| compound | space group | case | functional | remark | result |
|---|---|---|---|---|---|
| reaction Mo(N(CH3)2)* + H* → Mo* + HN(CH3)2* on Mo/N-terminated β-Mo2N(001) | - | - | harmonic transition-state theory on rev-vdW-DF2 | this method missed its lab check on barriers; the saddle is only one stage's, and another may be higher; DFT didn't follow the whole path | log10 of the forward rate coefficient in s⁻¹ per surface site at 200 °C, for unit coverages of the reactants -1.5; log10 of the forward rate coefficient in s⁻¹ per surface site at 300 °C, for unit coverages of the reactants 1.3; log10 of the forward rate coefficient in s⁻¹ per surface site at 400 °C, for unit coverages of the reactants 3.2; 300 °C reverse rate constant per site at unit coverages, log10(k/s⁻¹) 7.6 |
| (10-14) NiCl2 | - | reaction Ni(dmpe)* + 2 Cl* → Ni vacancy + NiCl2(dmpe)(g) (dmpe = 1,2-bis(dimethylphosphino)ethane) at a top Ni atom (originally bonded to 5 Cl), cell area 1.44 nm² | RPBE//r²SCAN+rVV10 | not checked against measurements; another spin state is close in energy | desorption energy of the etching product 0.06 eV |
| bare molybdenum(110) | - | MoCl5 adsorbed on a full inhibitor layer of trichloro(propyl)silane (bound by Si(nPr)Cl3 → SiC3H7* + 3 Cl*; 2.0 per nm²), less one molecule per cell,, supercell area of 1.54 nm² | transition-state theory on r²SCAN+rVV10 | not checked against measurements; the inhibitors move aside, over an unknown barrier; the reference layer relaxed to a lower form; with estimated vibrations | Arrhenius activation energy of molecular desorption at 400 °C 5.36 eV; log10 of the attempt frequency for molecular desorption in s⁻¹ at 400 °C 18.1; log10 k_des (k_des in s⁻¹) for desorption of the intact molecule at 250 °C -33.6; log10 k_des (k_des in s⁻¹) for desorption of the intact molecule at 400 °C -22.1; log10 k_des (k_des in s⁻¹) for desorption of the intact molecule at 550 °C -14.8 |
| O vacancy near the interface of nitrided SiO2 on Si(001) | - | 0.2 Å into the amorphous SiO2 from interface 1, total charge 0, reaction: Si-Si + H2 → Si-H + H-Si | HSE06 | one path at one site in one model; an end point may not be fully relaxed; the path dips below its start; not checked against measurements | EFS − EIS -0.35 eV |
| aqueous C6H10NO6⁺ ion | - | singlet, protonated at amine N and carboxyl O ×3; ligand, in any protonation state: nitrilotriacetate | B3LYP-D4/C-PCM with no outer waters | - | r(O–H) for the most positive H 0.978 Å; ZPVE 471.2 kJ mol⁻¹ |
| Lu2Ni3Si5 | Ibam | DFT-r2SCAN optimised structure, c0 < a0 < b0 | r²SCAN + spin-orbit coupling | - | average Fermi velocity 5.44 ×10⁵ m/s |
| a-TiO2 slab with 4.1 surface OH per nm² | - | reaction Hf(OtBu)4 → Hf(OtBu)3* + OtBu* (Hf(OtBu)4 = tetrakis(tert-butoxo)hafnium), 1.46 nm² surface unit cell, gas-phase pressure of 10 Pa | transition-state theory on ωB97M-V//r²SCAN+rVV10 | r2SCAN+rVV10 missed its lab check on sticking probabilities; crowded by its periodic images; one patch of a glass that a learned potential made | log10 of the first-order rate constant for reaction of the adsorbed species, in s⁻¹, at 250 °C 9.0 |
| InGaZnO4 with an amorphous structure | - | Ga atom (with a share of the trapped electrons; neighbours O at 1.82, 1.87 and 1.94 Å; nearest metal In at 2.57 Å; 2.69 Å from the defect) at an O vacancy holding one H (charge -1; as H on metal; the missing O was bonded to 1 In, 1 Ga and 2 Zn; nearest metals Zn at 1.9 Å, Zn at 2.1 Å, In at 2.7 Å, Ga at 2.7 Å and Zn at 3.1 Å) | r2SCAN | not checked against measurements; a learned potential made the glass; metals trap two of the electrons, and in HSE06 such forms are almost never as stable as charge +1; without the cell's charged background, about 0.2 eV higher per unit of positive charge; with the core hole its sign may differ | initial-state contribution to the Ga 1s binding energy shift from the average over Ga atoms in the defect-free film -0.14 eV; Ga 1s binding energy shift in the initial-state approximation, relative to the same atom without the defect -0.03 eV |
| single Ru adatom on graphene under 3% of biaxial tension | - | - | rev-vdW-DF2 | the same calculation in r2SCAN+rVV10 missed its lab check on barriers | Ed (hopping, easiest direction) 0.722 eV |
| β-Si3N4 | - | Va_Si, charge 0, spin 1, about Cs symmetry, nucleus: N with 3 Si at 1.74 Å, 2.79 Å from the atom with the most spin, mean of 2 alike | DD-PBE0 on HSE06 geometries | - | ¹⁴N isotropic hyperfine coupling constant 2.12 MHz; ¹⁴N anisotropic hyperfine constant b (A∥ = a + 2b) 0.86 MHz; quadrupolar coupling constant CQ for nitrogen-14 -2.29 MHz; Voronoi spin population of the atom 0.028 electrons |
| hydroxylated monoclinic HfO2(-111), with 2.3 terminal OH and 2.3 bridging OH per nm² | - | surface Hf atom (bonded to 6 O, and to O of the adsorbate; 1.8 Å below the adsorbate-free surface's top heavy atom) beside intact adsorbed H2O, coverage 0.76 per nm² | HSE06 ΔSCF on r²SCAN+rVV10 geometries | its lab check passed, but had no case like this; less sure for a transition metal in a compound | Hf 4f7/2 BE shift from the substrate signal 0.17 eV |
| SiO2/Si0.75Ge0.25(001) strained to Si | - | Ge atom (bonded to 3 Si at 2.39 to 2.46 Å and 1 Ge at 2.49 Å; 0.5 Å into the Si0.75Ge0.25 from the interface) in a stack | HSE06 ΔSCF | atoms' shifts narrowly missed their lab check; one small model of the interface; the alloy is an ordered stand-in | Ge 2p core-level shift with respect to the mean binding energy in the Si0.75Ge0.25 interior 0.13 eV |
| amorphous oxide with a metal composition of In:Ga:Zn = 2:1:2 | - | Zn atom (neighbours O at 1.97, 1.99 and 1.99 Å; H at 1.86 Å; nearest metal Ga at 2.57 Å; 1.86 Å from the defect) at an O vacancy holding one H (charge 0; as H on metal; the missing O was bonded to 2 In and 2 Zn; nearest metals Zn at 1.9 Å, In at 2.1 Å, In at 2.3 Å, Zn at 2.4 Å and Ga at 2.7 Å) | LAK on r²SCAN geometries | a learned potential made the glass; it may ionize in a larger cell; this form is never the stable one in HSE06 | s-channel spin population in the atom's projector augmented-wave sphere 0.006 electrons; l = 1 projected spin population in the atom's PAW augmentation sphere 0.026 electrons; local d spin magnetization in the PAW sphere 0.025 electrons |
| bare copper(111) | - | reaction Hf(NMe2)4 → C8H23HfN4* + H* (by C-H scission; Hf(NMe2)4 = tetrakis(dimethylamido)hafnium) at a full inhibitor layer of 1,3-dimethylimidazol-2-ylidene (bound by IMe → C5H7N2* + ½ H2; 3.4 per nm²), less one molecule per cell,, supercell area of 1.48 nm² | rev-vdW-DF2//r²SCAN+rVV10 | not checked against measurements; from a constrained structure, not a true saddle; its electronic state is in doubt; the inhibitors move aside, over an unknown barrier | apparent activation energy relative to the separated reactants 0.81 eV; activation energy from the adsorbed state 1.65 eV |
| clean RuAl(110) surface | - | surface Al atom (bonded to 6 Ru and 3 Al, and to O of the adsorbate; level with the adsorbate-free surface's top heavy atom; one of 2 alike) beside intact adsorbed acetone, areal coverage of 1.00 per square nanometer | RPBE ΔSCF on r²SCAN+rVV10 geometries | its lab check passed, but had no case like this; its calibration, in a metal, may not carry over | Al 2p3/2 core-level binding energy (CLBE, Fermi-level reference, aligned to one measured peak) 72.33 eV |
| La,Ta-codoped polar orthorhombic ZrO2 (Pca2₁) with 3.12% La and 3.12% Ta on the cation sites | - | mechanically free, single Zr30LaTaO64 SQS, monodomain, long axis as 1, polarization as 3, sign of P taken from the fluorite reference | r²SCAN+rVV10 | not checked against measurements | elastic stiffness coefficient c11 (Voigt notation) 355 GPa; elastic stiffness coefficient c22 (Voigt notation) 380 GPa; elastic stiffness coefficient c33 (Voigt notation) 360 GPa; elastic stiffness coefficient c23 (Voigt notation) 126 GPa; elastic stiffness coefficient c13 (Voigt notation) 105 GPa; elastic stiffness coefficient c12 (Voigt notation) 141 GPa |
| gas-phase reaction HfBr(NMe2)3 → HfBr(NMe2)2 + NMe2 | - | - | a collision-limit estimate on CCSD(T)//PBE0-D3(BJ) | not checked against measurements | log10 of the upper-bound first-order rate constant (s⁻¹) in the high-pressure limit at 200 °C -24.8; log10 of the upper-bound first-order rate constant (s⁻¹) in the high-pressure limit at 300 °C -16.9; log10 of the upper-bound first-order rate constant (s⁻¹) in the high-pressure limit at 400 °C -11.3 |
| step in which adsorbed CH3C(CH)C(CH2)(CH3)O and adsorbed O react to give adsorbed CH3C(C)C(CH2)(CH3)O and adsorbed OH on Ru(0001) | - | - | harmonic transition-state theory on optB88-vdW//rev-vdW-DF2 | the same calculation in rev-vdW-DF2 missed its lab check on barriers | log10 of the forward rate coefficient in s⁻¹ per surface site at 200 °C, for unit coverages of the reactants -0.4; log10 of the forward rate coefficient in s⁻¹ per surface site at 300 °C, for unit coverages of the reactants 2.0; log10 of the forward rate coefficient in s⁻¹ per surface site at 400 °C, for unit coverages of the reactants 3.7; 300 °C reverse rate constant per site at unit coverages, log10(k/s⁻¹) 3.1 |
| interstitial N2 in a-InGaZnO with In:Ga:Zn = 4:2:3 | - | void-adjacent site average, EF = E_CBM, vs. N2(g) | r2SCAN | a learned potential made the glass; not checked against measurements; without dispersion | defect formation energy E^f[X^q] for q = 0 1.30 eV |
| ZrO2(-111) (monoclinic, clean surface) | - | C atom (in C5HF6O2; bonded to 3 F and C; one of 2 alike) of reacted hexafluoroacetylacetone (enol) (split into C5HF6O2 (on Zr) and H (on O)), areal coverage of 0.75 per square nanometer | r²SCAN ΔSCF on r²SCAN+rVV10 geometries | its lab check passed, but had no case like this; other products may be lower | C 1s BE (vs. E_vac of the adsorbate-free surface, one-point calibration to experiment) 297.73 eV |
| alpha-Al2O3 | R-3c | Ag_i, Δμi = 0 for all elements, relative to the elemental phases | HSE06 | a lower state may be missing; the guest may have taken a host atom's site; not checked against measurements | defect formation energy with EF halfway between the VBM and CBM 9.15 eV; stable charge state q at midgap EF 1 e; formation energy (charge +4, Fermi level at VBM) 0.97 eV; formation energy (charge +3, Fermi level at VBM) 1.15 eV; formation energy (charge +2, Fermi level at VBM) 2.64 eV; formation energy (charge +1, Fermi level at VBM) 5.10 eV |
| monoclinic Ga2O3 | - | Ta_Ga, net charge +2, at the Ga lattice position having 6 O atoms 1.94 to 2.07 Å away | r2SCAN | such values missed their lab check, which had only other elements | initial-state Ga 2p BE shift vs. the perfect crystal (avg. of 2 atoms, 3.1 Å from defect center) 0.99 eV; initial-state Ga 2p BE shift vs. the perfect crystal (avg. of 2 atoms, 3.2 Å from defect center) 0.84 eV; initial-state Ga 2p BE shift vs. pristine bulk (one atom at 3.4 Å from the defect center, lower-valued of 2 distinct environments there) 0.69 eV; Ga 2p BE(defective) − BE(pristine), initial state only, 3-atom mean for the higher-valued of 2 kinds of site at 3.4 Å from the defect centre 0.90 eV |
| In-Ga-O in the amorphous phase (In:Ga at. ratio 2:1) | - | Ga atom (neighbours O at 1.82, 1.82, 1.83 and 1.95 Å; nearest metal In at 3.08 Å), sample 2, generated by quenching, no defect introduced | LAK ΔSCF on r²SCAN geometries | not checked against measurements; a learned potential made the glass | Ga 2p core-level binding energy shift relative to the Ga average in the defect-free film -0.04 eV |
| amorphous oxide with a metal composition of In:Ga:Zn = 1:1:4 | - | O atom (bonded to 1 In and 3 Zn; 3.22 Å from the defect) at interstitial H (charge +1; as a hydroxyl; nearest metals Ga at 2.5 Å, Zn at 2.5 Å, Zn at 2.5 Å, Zn at 2.6 Å and Zn at 2.9 Å) | HSE06 on r²SCAN geometries | such values missed their lab check; a learned potential made the glass | ¹⁷O quadrupole coupling constant (C_Q) 2.20 MHz |
| InTaS2 | P-6m2 | r2SCAN lattice parameters and atomic positions | PBEsol + Boltzmann transport with a constant relaxation time | the same calculation in r2SCAN missed its lab check on Hall coefficients for a constant mean free path; a component's sign depends on the scattering that is assumed; so anisotropic that a polycrystal's value can lie far from the mean | ordinary low-field Hall coefficient RH for B ∥ a at 295 K (negative for electrons) 3.82 ×10⁻¹⁰ m³/C; ordinary weak-field Hall coefficient at 295 K with the field along the c axis (negative for electron-like carriers) 0.003 ×10⁻¹⁰ m³/C; direction-averaged initial slope dρ_H/dB of the ordinary Hall resistivity at 295 K (negative if electron-like) 2.55 ×10⁻¹⁰ m³/C |
| CaF2 | Fm-3m | Cu_Ca | DD-RSH-CAM | this charge state isn't settled | nearest-neighbour Cu–Ca distance, charge state -4 2.85 Å; off-centre displacement of the Cu atom at charge -4 1.07 Å |
| a Ga vacancy near the interface of Al2O3 on GaN(0001) | - | 4.2 Å into the GaN from interface 2, the N face, (000-1), of GaN against Al2O3, at a site bonded to 4 N | TASK | one site in one model; a metastable level in HSE06; a broken-symmetry spin state; the same calculation in HSE06 missed its lab check | thermodynamic charge transition level ε(+1/0) referenced to the GaN valence band maximum 0.05 eV |
| quartz (SiO2) | P3221 | C_Si, net magnetization 1 μB (q = +1), 0 μB (q = 0) | HSE06 | - | generalized coordinate change ΔQ, charge states +1/0 5.98 amu^½ Å; largest atom displacement on changing charge state, +1/0 0.76 Å |
| diamond cubic Si | Fd-3m | interstitial Ta, net spin 1 μB at charge 0 and 0 μB at charge -1 | HSE06 | - | generalized coordinate change ΔQ, charge states 0/-1 1.02 amu^½ Å; largest atom displacement on changing charge state, 0/-1 0.06 Å |
| aqueous-phase conversion of [Hf(HO2)(O2)(OH)3(H2O)]²⁻ to [Hf(HO2)2(O2)(OH)2]²⁻ with uptake of one H2O2 and release of 2 H2O | - | ligand, in any protonation state: peroxide | LC-ωPBE-D3(BJ)/SMD//B3LYP-D4 with no outer waters | not checked against measurements, and ωB97M-V/SMD's mean absolute error on binding constants is 8.1 log units | log K value for the reaction at 25 °C 3.6 |
| amorphous oxide with a metal composition of In:Ga:Zn = 2:2:1 | - | O atom (bonded to 2 In, 1 Ga and 1 Zn at 1.87 to 2.33 Å), sample 4, generated by quenching, no defect introduced | LAK on r²SCAN geometries | such values missed their lab check; a learned potential made the glass | ¹⁷O quadrupole coupling constant (C_Q) -2.44 MHz |
| the gas-phase ion-pair formation e⁻ + COBr2 → CBr2⁺ + O⁻ + e⁻ | - | - | PBE0-D3(BJ)//ωB97X-D3(BJ) | not checked against measurements | thermodynamic threshold energy at 0 K 14.59 eV |